* Si(100)-(2×1), with one OH and one H on each dimer, and every OH on the same side of the row, F atom (bonded to B; one of 3 alike) of intact adsorbed BF3, coverage 0.85 per nm²: r2SCAN+rVV10 d_F-B 1.38 angstrom, height h above the top non-H atom of the adsorbate-free slab -0.1 angstrom